{"compound": "amorphous Si3N4, surface groups: 4.3 NH2/nm² + 4.3 NH/nm²", "system": "MoO2Cl2 adsorbed on a full inhibitor layer of CF3C2H4SH (bound by CF3C2H4SH + NH2* → C3H4SF3* + NH3; 3.4 per nm²), less one molecule per cell,, cell footprint 1.16 nm²", "method": "transition-state theory on HSE06-D3(BJ)//r²SCAN+rVV10", "remark": "not checked against measurements; one patch of a glass that a learned potential made; the reference layer relaxed to a lower form; the slab has a lower form; with estimated vibrations", "Arrhenius activation energy E_a,des for desorption of the intact molecule, T = 400 °C [eV]": 0.92, "log10 k_des (k_des in s⁻¹) for desorption of the intact molecule at 250 °C": 9.3, "log10 k_des (k_des in s⁻¹) for desorption of the intact molecule at 400 °C": 11.3, "log10 k_des (k_des in s⁻¹) for desorption of the intact molecule at 550 °C": 12.5}
{"compound": "the gas-phase dissociative electron attachment e⁻ + IrOI2 → IrI2⁻ + O", "method": "PBE0-D3(BJ)//ωB97X-D3(BJ)", "remark": "not checked against measurements; includes a large, rough spin-orbit shift", "thermodynamic threshold energy at 0 K [eV]": 1.18}
{"compound": "SiCl(CH3)3* → Si(CH3)3* + Cl* on Ru(0001)", "method": "optB88-vdW//rev-vdW-DF2", "remark": "not checked against measurements", "ΔE_rxn (species adsorbed separately) [eV]": -0.99}
{"compound": "HfO2/SiO2 on Si(110)", "system": "Hf atom (bonded to 6 O at 1.97 to 2.26 Å; bonded to the added O; 0.3 Å into the amorphous SiO2 from the SiO2/HfO2 interface nearest the channel's lower face) at interstitial O (charge -2; 0.8 Å into the amorphous HfO2 from the SiO2/HfO2 interface nearest the channel's lower face) in a stack", "method": "r²SCAN ΔSCF on HSE06 geometries", "remark": "atoms' shifts narrowly missed their lab check; one small model of the interface; includes a wider rearrangement of the stack; without the defect, a final state kept from drawing electrons into an empty level; a final state kept from drawing electrons into an empty level; the frozen core made Hf's shifts 21% too large in test molecules", "Hf 4f CLS vs. the same atom with the defect absent [eV]": -0.75}
{"compound": "hexagonal lanthanum(III) oxide", "system": "O-site vacancy, lowest-energy configuration for each charge state", "method": "DD-r²SCAN", "remark": "not checked against measurements", "defect relaxation volume for q = 0 [Å^3]": 7.2, "strain derivative of the formation energy in charge state 0 under tensile biaxial strain in the (001) plane [meV/%]": -54, "dE_f/dε (uniaxial stress ∥ [100], tensile ε > 0, q = 0) [meV/%]": -10}
{"compound": "Mo", "space_group": "Im-3m", "system": "(433) surface, unreconstructed, vicinal to (211)", "experiment": "Mo (Im-3m): mean surface energy 1.96 J/m² (at melting point)", "method": "RPBE on rescaled PBEsol geometries", "remark": "not checked against measurements", "E_surf [J/m²]": 2.8}
{"compound": "hydroxylated α-cristobalite SiO2(101) (single silanols, 4.9 OH/nm²)", "system": "band of the rock of CH3 bonded to O (4 modes per cell) at the reacting site after the step O-H* + SiPh(OMe)3 → O-SiPh(OMe)2* + MeOH, cell covering 1.6 square nanometres", "method": "r²SCAN+rVV10", "remark": "not checked against measurements; the product may have lower forms", "integrated IR absorption intensity per cell, polarised along the surface normal [km/mol]": 9.3}
{"compound": "the reaction Al(C2H5)Br* → AlBr* + C2H5* on Al-terminated Al3Ta(110)", "method": "harmonic transition-state theory on r²SCAN+rVV10//rev-vdW-DF2", "remark": "the same calculation in rev-vdW-DF2 missed its lab check on barriers; the saddle has no imaginary mode on a rigid slab", "200 °C forward rate constant, log10(k/s⁻¹)": 2.6, "300 °C forward rate constant, log10(k/s⁻¹)": 4.3, "400 °C forward rate constant, log10(k/s⁻¹)": 5.4}
{"compound": "amorphous In-Zn-O with In:Zn = 1:2", "system": "O atom (bonded to 4 Zn at 1.92 to 2.03 Å), no defects, quench #2", "method": "HSE06 on r²SCAN geometries", "remark": "such values missed their lab check; a learned potential made the glass", "C_Q (e²qQ/h) of ¹⁷O [MHz]": 1.42}
{"compound": "cyclo[CH(SiH)CHCHCHCH] adsorbed on Si-terminated ZrSi2(021) (axes c < a < b)", "method": "r²SCAN+rVV10//rev-vdW-DF2", "remark": "the same calculation in rev-vdW-DF2 missed its lab check", "ΔE_f (vs. SiH4(g), CH4(g), H2(g)) [eV]": 5.32}
{"compound": "single water molecule incorporated molecularly or as two hydroxyl groups in amorphous InGaZnO4 with a low density of 5.53 g cm⁻³", "system": "Fermi level at the conduction band minimum, against water vapour", "method": "HISS", "remark": "a learned potential made the glass; not checked against measurements, and a related check on crystals missed; without dispersion", "standard deviation over sites beside voids of the formation energy (charge 0, as two hydroxyls) [eV]": 0.37, "standard deviation over sites beside voids of the formation energy (charge 0, as a whole molecule) [eV]": 0.17}
{"compound": "F on O's site in amorphous In-Ga-Zn oxide (In:Ga:Zn = 2:1:2)", "system": "at an O site originally bonded to Ga at 1.82 Å, Ga at 1.85 Å, Zn at 1.98 Å", "method": "hybrid DFT (HSE06)", "remark": "a learned potential made the glass; not checked against measurements; one site in one model", "reaction energy E_r for occupying the vacant O site from ½F2 (charge state going from 0 to +1, electron chemical potential at the CBM, negative if downhill) [eV]": -4.61, "reaction energy E_r for occupying the vacant O site from ½F2 (charge state going from +2 to +1, electron chemical potential at the CBM, negative if downhill) [eV]": -4.06}
{"compound": "gas-phase ion-pair formation e⁻ + Cu(hfac)(vtms) → Cu(vtms)⁺ (rearranged) + hfac⁻ + e⁻", "system": "hfac: hexafluoroacetylacetonato, vtms: vinyltrimethylsilane", "method": "r²SCAN-D4//ωB97X-D3(BJ)", "remark": "not checked against measurements", "thermodynamic threshold energy at 0 K [eV]": 6.87}
{"compound": "H/Si(110) surface, H-covered everywhere but the reaction site", "system": "reaction GeH4(g) → GeH3* + H* (dissociative adsorption) at two bonded surface atoms (bare Ge and bare Ge), cell cross-section 1.25 nm² parallel to the surface", "method": "HSE06-D3(BJ)//r²SCAN+rVV10 with a ωB97M-V cluster correction", "remark": "not checked against measurements", "adsorption energy of the reactant before it reacts (negative values mean binding) [eV]": -0.40, "energy of the product relative to the separated reactants [eV]": -1.97}
{"compound": "rutile tin(IV) oxide", "space_group": "P4_2/mnm", "system": "N replacing O, charge +2, spin 1/2, about C1 symmetry, nucleus: Sn with 5 O at 1.94 to 2.44 Å and 1 N at 2.06 Å, 2.06 Å from the atom with the most spin", "method": "DD-PBE0 on HSE06 geometries", "remark": "this charge is never the stable one; the isotropic part lacks core polarization", "isotropic ¹¹⁹Sn hyperfine coupling constant A_iso [MHz]": 329, "axial hyperfine parameter b(¹¹⁹Sn) in A∥ = a + 2b [MHz]": 4.38}
{"compound": "otherwise bare Si(001)-(2×1) with one As atom immediately beneath the site", "system": "reaction H* + H* → H2(g) (recombinative desorption) at neighbouring atoms of two dimers in one row (Si-H and Si-H), cell cross-section 2.36 nm² parallel to the surface", "method": "transition-state theory on HSE06-D3(BJ)//r²SCAN+rVV10", "remark": "r2SCAN+rVV10 missed its lab check on barriers; a bare dimer is flat rather than buckled in some state; its electronic state is in doubt; the path was followed in a higher electronic state", "log10 of the rate constant in s⁻¹ at 400 °C": -3.6, "log10 of the rate constant in s⁻¹ at 600 °C": 0.5, "log10 of the rate constant in s⁻¹ at 800 °C": 3.0, "log10 of the rate constant in s⁻¹ at 1000 °C": 4.7}
{"compound": "NiZrSi", "space_group": "Pnma", "system": "crystal structure from r2SCAN, cell edges b, a, c in order of increasing length", "method": "LAK + Boltzmann transport with a constant mean free path", "remark": "not checked against measurements", "orbital MR (B ⊥ I, Bλ = 100 T nm, three-axis average) [%]": 3.1, "orbital MR (B ⊥ I, Bλ = 1000 T nm, three-axis average) [%]": 110, "longitudinal orbital MR ratio [ρ(B) − ρ(0)]/ρ(0) at Bℓ = 100 T nm, three-axis mean [%]": 1.0, "longitudinal orbital MR ratio [ρ(B) − ρ(0)]/ρ(0) at Bℓ = 1000 T nm, three-axis mean [%]": 14}
{"compound": "amorphous Ga-Zn-O with Ga:Zn = 1:1", "system": "Ga atom (bonded to 5 O; 3.85 Å from the defect) at an O vacancy holding two H (charge +2; as one H on metal and a hydroxyl; the missing O was bonded to 2 Ga and 2 Zn; nearest metals Ga at 1.8 Å, Zn at 2.6 Å, Zn at 2.9 Å, Ga at 3.0 Å and Zn at 3.1 Å)", "method": "HSE06 on r²SCAN geometries", "remark": "such values missed their lab check; a learned potential made the glass; the sign means little, as η is near 1", "⁷¹Ga C_Q [MHz]": 9.7}
{"compound": "transition state 2 for aqueous-phase rupture of the Si–O bond by F⁻ in a Si(OH)3-OSiH3 cluster representing SiO2", "system": "2 further explicit waters, etchant at 1 mol/L, associative path; at this point: Si-O breaks", "method": "ωB97M-V/SMD//B3LYP-D4", "Wiberg bond order between the central Si and the leaving O": 0.20, "IAO charge on the central Si atom [e]": 1.94, "leaving-oxygen IAO charge [e]": -1.04}
{"compound": "aluminium antimonide", "space_group": "F-43m", "system": "B_Al at the ISF on the (111) plane, in the q = 0 charge state", "method": "r²SCAN (VASP)", "remark": "not checked against measurements", "ΔE_seg (site adjacent to the fault plane, nearest position, negative = segregation favored) [eV]": 0.037, "minimum segregation energy among sites near the fault, negative if attractive [eV]": -0.004}
{"compound": "otherwise H-passivated Si(001)-2×1 surface with rebonded SB steps", "system": "reaction Si3H8(g) → SiH(SiH3)2* + H* (dissociative adsorption) at the two atoms of the upper terrace's last dimer (bare Si and bare Si), cell cross-section 4.73 nm² parallel to the surface", "method": "transition-state theory on HSE06-D3(BJ)//r²SCAN+rVV10 with a ωB97M-V cluster correction", "remark": "r2SCAN+rVV10 missed its lab check on barriers", "log10 of the gas-surface reaction rate in s⁻¹ per free site at a reactant gas pressure of 1 Torr and 400 °C": 2.3, "log10 of the gas-surface reaction rate in s⁻¹ per free site at a reactant gas pressure of 1 Torr and 600 °C": 1.9, "log10 of the gas-surface reaction rate in s⁻¹ per free site at a reactant gas pressure of 1 Torr and 800 °C": 1.8, "log10 of the gas-surface reaction rate in s⁻¹ per free site at a reactant gas pressure of 1 Torr and 1000 °C": 1.7, "log10 k (s⁻¹) for barrier crossing from the adsorbed state, 400 °C": 9.9, "log10 k (s⁻¹) for barrier crossing from the adsorbed state, 600 °C": 10.4}
{"compound": "surface reaction CHC_ads → C2_ads + H_ads on TiN(100), N/Ti termination", "method": "harmonic transition-state theory on optB88-vdW//rev-vdW-DF2", "remark": "the same calculation in rev-vdW-DF2 missed its lab check on barriers", "200 °C forward rate constant, log10(k/s⁻¹)": -9.2, "300 °C forward rate constant, log10(k/s⁻¹)": -5.5, "400 °C forward rate constant, log10(k/s⁻¹)": -2.8, "log10 k_b (s⁻¹ per site, unit coverages) at 300 °C": 7.5}
{"compound": "a free-standing (001) film of 3 cation layers cut from polar orthorhombic (Pca21) ZrO2", "system": "polar axis c, bare, faces named by its polarization as cut", "method": "r²SCAN+rVV10", "remark": "not checked against measurements", "energy of the parent bulk crystal relative to the bulk monoclinic (P21/c) phase [meV per cation]": 34.8}
{"compound": "epsilon-dititanium nitride", "system": "crystal structure from r2SCAN", "method": "LAK", "resistivity–mean free path product for transport along a, constant-λ approximation [×10⁻¹⁶ Ω m²]": 20.6, "ρ₀λ product along c (constant mean free path approximation) [×10⁻¹⁶ Ω m²]": 7.32, "resistivity-mean free path product ρλ in the constant-λ approximation (from the orientationally averaged conductivity) [×10⁻¹⁶ Ω m²]": 12.8}
{"compound": "aluminium", "space_group": "Fm-3m", "system": "isolated [111] nanowire with a diameter of 0.75 nm, made, 19 atoms per unit cell, T = 300 K, transport along the wire axis", "method": "DFT (r2SCAN)", "remark": "not checked against measurements", "conductance in the ballistic limit [G₀]": 3.43, "ballistic electrical conductance divided by cross-section area [×10¹⁵ S/m²]": 0.609, "ballistic conductance per area normalized to the bulk value": 0.433, "ratio of electrical conductivity to that of the bulk for a common constant relaxation time": 0.258}
{"compound": "Al0.83Sc0.17N (wurtzite, compensated vacancies, cation sites 2.08% vacant, N sites 2.08% vacant)", "system": "0 GPa, one Al39Sc8N47 quasirandom supercell, lowest of the unconstrained ferroelectric switching paths found, 48 formula units", "method": "r²SCAN+rVV10", "saddle-point volume per cation site [Å^3]": 22.28, "c/a at the transition state": 1.580, "calculated electronic band gap (at the transition state) [eV]": 1.5}
{"compound": "bare Cu(111)", "system": "ordered monolayer of the phosphonic acid C8H19O3P (R-PO(OH)2 → RPO3* + H2, R = octyl), 3.64 molecules per nm², 1 per cell", "method": "rev-vdW-DF2", "remark": "this kind of calculation missed its lab check", "adlayer thickness from the outermost atom of the uncoated surface to that of the adsorbates, disregarding hydrogen [angstrom]": 9.5}
{"compound": "the aqueous cleavage of the Si-N bond of Si(NH2)2(OH)-NH2 (a cluster model of silicon nitride) by acid hydrolysis with H3O⁺", "system": "3 further explicit waters, etchant at 1 mol/L, associative path", "method": "ωB97M-V/SMD//B3LYP-D4", "remark": "this method missed its lab check", "free energy of the pre-reaction complex with respect to the isolated reactants at 25 °C [kJ mol⁻¹]": -22.6, "Gibbs free energy change at 25 °C from the separated reactants to transition state 1 (Si-O bond-forming step) [kJ mol⁻¹]": -2.3, "Gibbs free energy of TS2 (3 H transfers) relative to the separated reactants at 25 °C [kJ mol⁻¹]": -3.3, "Gibbs free energy change from the separated reactants to the second intermediate, an adduct, at 25 °C [kJ mol⁻¹]": -83.0, "relative Gibbs energy of TS3 (Si-N scission, 25 °C, separated reactants = 0) [kJ mol⁻¹]": -49.5, "ΔG of the product complex vs. separated reactants (25 °C) [kJ mol⁻¹]": -127.3}
{"compound": "gas-phase dissociative electron attachment e⁻ + Si(OEt)3 → Si(OEt)2 + OEt⁻", "method": "r²SCAN-D4//ωB97X-D3(BJ)", "remark": "not checked against measurements", "thermodynamic threshold energy at 0 K [eV]": 1.38}
{"compound": "the gas-phase reaction CHCCHCHCCH → CHCCHCHCC + H", "method": "a collision-limit estimate on r²SCAN-D4//PBE0-D3(BJ) with Lindemann falloff", "remark": "not checked against measurements", "log10(k_max / s⁻¹) at 300 °C in 100 Pa N2, with k_max an upper bound on the rate constant": -29.1}
{"compound": "the reaction SiH2* → SiH* + H* on Ni/Si-terminated NiSi(111)", "method": "optB88-vdW//rev-vdW-DF2", "remark": "not checked against measurements", "ΔE_rxn (species adsorbed separately) [eV]": -0.81}
{"compound": "one added water molecule (whole or as two hydroxyls) in amorphous Ga-Zn oxide (Ga:Zn = 5:1)", "system": "at a site beside a void where it rests at charge 0 as two hydroxyls, with O bonded to Ga at 1.91 Å, Zn at 2.08 Å, and O bonded to Ga at 1.95 Å, Zn at 2.08 Å, Ga at 2.09 Å", "method": "HSE06 (relaxed in HSE06)", "remark": "a learned potential made the glass; not checked against measurements, and a related check on crystals missed; one site in one model", "dissociation energy ΔE_diss (intact molecule → two hydroxyls) [eV]": -0.39}